First-principles data

Compound  Case  Theory  Remark  Result
ZrO2:Ti (6.25 cat%) in the monoclinic P21/c phase  clamped to the polar phase's (001) plane at +3% biaxial strain, in its own lowest orientation, one quasi-random Zr30Ti2O64 cell  r2SCAN+rVV10  -  Ti effective coordination number 5.1; average length of bonds to Ti 1.983 Å; Zr effective coordination number 6.6; average length of bonds to Zr 2.143 Å; O effective coordination number 3.3; average length of bonds to O 2.135 Å
RP-phase Sr3Ti2O7  (001) film at +3% biaxial strain, space group Cmc21  r2SCAN+rVV10  not checked against measurements  effective coordination number (ECoN) of Ti 5.5; greatest distance of any Ti atom from its ideal site 0.16 Å; greatest distance of any O atom from its ideal site 0.10 Å
non-polar orthorhombic HfO2 (space group Pbcn) doped with 6.25 cat.% Ti  clamped to the polar phase's (001) plane at -2% biaxial strain, in its own lowest orientation, one quasi-random Hf30Ti2O64 cell  r2SCAN+rVV10  -  Ti effective coordination number 5.6; average length of bonds to Ti 1.963 Å; Hf effective coordination number 5.8; average length of bonds to Hf 2.075 Å; O effective coordination number 2.9; average length of bonds to O 2.066 Å
perovskite-structured SrTiO3  (001) film clamped to the lattice of SrRuO3, space group Cc  r2SCAN+rVV10  not checked against measurements; its symmetry isn't settled  effective coordination number (ECoN) of Ti 5.9; greatest distance of any Ti atom from its ideal site 0.07 Å; greatest distance of any O atom from its ideal site 0.13 Å
rutile-phase TiO2 containing 1 Mg in place of Ti and 1 vacant O site per 8 formula units  lowest arrangement found, (110) film clamped to the lattice of MoO2, space group P1  r2SCAN+rVV10  not checked against measurements; for one orientation of the dopants  effective coordination number (ECoN) of Ti 5; greatest distance of any Ti atom from its ideal site 0.43 Å; greatest distance of any O atom from its ideal site 0.17 Å
RP-phase Sr2TiO4  (001) film at +2% biaxial strain, space group I4/mmm  r2SCAN+rVV10  not checked against measurements  effective coordination number (ECoN) of Ti 6; greatest distance of any Ti atom from its ideal site 0.00 Å; greatest distance of any O atom from its ideal site 0.04 Å
anatase-phase TiO2 in which tellurium replaces 4 of the titanium atoms in 8 formula units  one quasi-random cell, stress-free, space group P1  r2SCAN+rVV10  not checked against measurements; the anatase cell is partly reconstructed; functionals give different forms of the anatase cell  effective coordination number (ECoN) of Ti 5.1; greatest distance of any Ti atom from its ideal site 0.92 Å; greatest distance of any O atom from its ideal site 1.63 Å
perovskite (SrTiO3)_8 cell with Sc occupying 1 and Nb occupying 1 of the Ti positions  lowest arrangement found, stress-free, space group P1  r2SCAN+rVV10  not checked against measurements; functionals give different space groups  effective coordination number (ECoN) of Ti 5.8; greatest distance of any Ti atom from its ideal site 0.11 Å; mean Nb–X distance (X = bonded atom) 1.972 Å; shortest nearest-neighbour bond length at Nb sites 1.928 Å; effective coordination number (ECoN) of Nb 6; greatest distance of any Nb atom from its ideal site 0.03 Å
Hf0.5Zr0.5O2:Ti (6.25 cat%) in the monoclinic P21/c phase  clamped to the polar phase's (111) plane at -2% biaxial strain, in its own lowest orientation, one quasi-random Hf15Zr15Ti2O64 cell  r2SCAN+rVV10  the monoclinic phase is strongly distorted  Ti effective coordination number 5.2; average length of bonds to Ti 1.952 Å; Hf effective coordination number 6.4; average length of bonds to Hf 2.110 Å; Zr effective coordination number 6.3; average length of bonds to Zr 2.117 Å
perovskite (BaTiO3)_8 cell with Y occupying 1 and Ta occupying 1 of the Ti positions  lowest arrangement found, stress-free, space group Cm  r2SCAN+rVV10  not checked against measurements  effective coordination number (ECoN) of Ti 4.6; greatest distance of any Ti atom from its ideal site 0.27 Å; mean Ta–X distance (X = bonded atom) 1.988 Å; shortest nearest-neighbour bond length at Ta sites 1.926 Å; effective coordination number (ECoN) of Ta 5.9; greatest distance of any Ta atom from its ideal site 0.09 Å
anatase TiO2 with 4 Ge for Ti in 8 formula units  one quasi-random cell, stress-free, space group P2221  r2SCAN+rVV10  not checked against measurements  effective coordination number (ECoN) of Ti 6; greatest distance of any Ti atom from its ideal site 0.03 Å; greatest distance of any O atom from its ideal site 0.11 Å
rutile TiO2 with 1 Al_Ti and 1 H_i per 8-f.u. cell  lowest arrangement found, (110) film at 0% biaxial strain, space group P1  r2SCAN+rVV10  not checked against measurements  effective coordination number (ECoN) of Ti 5.7; greatest distance of any Ti atom from its ideal site 0.23 Å; greatest distance of any O atom from its ideal site 0.22 Å; mean H–X distance (X = bonded atom) 0.980 Å; shortest nearest-neighbour bond length at H sites 0.980 Å; effective coordination number (ECoN) of H 1